| compound | space group | system | method | result |
|---|---|---|---|---|
| MnNbTi₄ | C2/m | - | r2SCAN | V/N 15.9 A^3/atom |
| SnAu₂Er₂ | P4₂/mnm | - | r2SCAN | Au–Au nearest-neighbor distance 2.83 Å; closest Er–Au contact distance 2.89 Å; closest Au–Sn contact distance 3.07 Å |
| Cs2AgPbF6 | Fm-3m | - | r2SCAN | calculated SOC-corrected band gap 0.00 eV |
| In₅CoZr | P4/mmm | - | r2SCAN | reflectance at a wavelength of 450 nm 58 %; reflectance at a wavelength of 550 nm 56 %; reflectance at a wavelength of 633 nm 50 %; reflectance at a wavelength of 650 nm 50 % |
| InSbSe3 | Cmc21 | - | r2SCAN+rVV10 | dE_g/dP -59.2 meV/GPa; calculated hydrostatic deformation potential of the gap (dE_g/dlnV) 1.76 eV; calculated logarithmic volume derivative of the minimum direct bandgap -0.14 eV; modulus of hydrostatic compression 29.7 GPa |
| HfMg | P4/nmm | - | r2SCAN | absolute value of eQV_zz/h at the hafnium nucleus 208 MHz; highest nuclear quadrupole resonance frequency of hafnium 44.6 MHz |
| Pd₂RhZr₃ | Cmmm | - | r2SCAN | Zr 4d PDOS at EF (states/eV/Zr atom) 1.27; Rh 4d PDOS at EF (states/eV/Rh atom) 0.51; Pd 4d PDOS at EF (states/eV/Pd atom) 0.33 |
| In₂PdIrMg₄ | P6̄m2 | Ir-193 Mossbauer data | r2SCAN | Ir IS vs. Ir metal 0.12 mm/s |